First-principles data

## wurtzite AlN, Li_Al, charge-neutral, N↑ − N↓ = 2
PBEsol results
remark: its small supercell probably lowers the symmetry; rough, as its electronic state depends on the k-points; sensitive to a small gap between the defect's levels
k_stretch(Li–N) for the nearest N: 2.5 eV/Å²
bond-stretching force constant between lithium and its 2nd closest nitrogen atom: 0.8 eV/Å²
radial force constant per pair for the 3rd to 4th shortest Li–N distances: 0.6 eV/Å²